Simulation summary

Be2LaN2Cl in P-6m2 was studied in DFT (PBEsol), where its calculated bandgap equals 1.4 eV.